Computed values

gas-phase DEA reaction ReO$_3$Br + e⁻ → ReO$_2$Br + O⁻ by CCSD(T)//ωB97X-D3(BJ) (remark: not checked against measurements; some of this molecule's thresholds have a large triples correction) -> E$_{th}$ (thermochemical, 0 K) 4.53 eV
gas-phase dissociative electron attachment e⁻ + BMe2(iPr) → BMe(iPr)⁻ + CH3 by B2GP-PLYP-D3(BJ)//ωB97X-D3(BJ) (remark: not checked against measurements) -> E$_{th}$ (thermochemical, 0 K) 4.28 eV
diamond cubic Si (Fd-3m), Au on Si's site next to interstitial H, charge -1, C1 but nearly Cs symmetry, local vibrational mode: the only one, mainly a stretch of Au-H by RPBE at r2SCAN's lattice -> harmonic wavenumber for a supercell of 64 lattice sites with single-k-point sampling 1790 cm⁻¹
cubic Ni$_3$Si (Pm-3m, no. 221), F in an interstitial position (F$_{\mathrm{i}}$), at 1 bar F$_2$, assuming no compound formation by RPBE on rescaled r2SCAN geometries (remark: not checked against measurements) -> common logarithm of the equilibrium F-to-host atom ratio in solid solution at 100 °C -30.5, common logarithm of the equilibrium F-to-host atom ratio in solid solution at 400 °C -18.8, common logarithm of the equilibrium F-to-host atom ratio in solid solution at 800 °C -13.3